hybrid DFT (HSE06) run on interstitial O near the interface of amorphous Al2O3 on amorphous InGaZn4O7, 4.4 Å into the amorphous Al2O3 from interface 1, bonded to 3 Al at charge +2, bonded to 4 Al at charge -2 (remark: one site in one model; this method missed its lab check) finished: isotropic hyperfine coupling constant A_iso of the 17O nucleus with the most spin density, charge state -1 = -50.3 MHz
hybrid DFT (HSE06) run on oxygen interstitial close to the amorphous HfO₂/amorphous In₂O₃ interface, in amorphous In₂O₃, 2.3 Å away from interface 2, relaxed coordination 1 × In + 1 × O in charge state +2 and 3 × In in charge state -2 (remark: one site in one model; the defect moves or rebonds away from this site; its depth differs with its charge; this method missed its lab check) finished: isotropic hyperfine coupling constant A_iso of the 17O nucleus with the most spin density, charge state -1 = -40.8 MHz
hybrid DFT (HSE06) run on oxygen interstitial close to the amorphous SiO₂/amorphous InGaZnO₄ interface, 1.8 Å into the amorphous InGaZnO4 from interface 1, bonded to 1 In + 1 Si + 1 Zn at charge +2, bonded to 1 In + 1 Si + 1 Zn at charge -2 (remark: one site in one model; the defect moves or rebonds away from this site; this method missed its lab check) finished: isotropic hyperfine coupling constant A_iso of the 17O nucleus with the most spin density, charge state +1 = -49.5 MHz
hybrid DFT (HSE06) run on missing Al atom with 2 H atoms added, near the boundary of amorphous Al₂O₃ on amorphous InGaZnO₄, 1.8 Å from interface 1 on the amorphous Al₂O₃ side (remark: one site in one model; this method missed its lab check) finished: isotropic hyperfine coupling constant A_iso of the 17O nucleus with the most spin density, charge state 0 = -43.4 MHz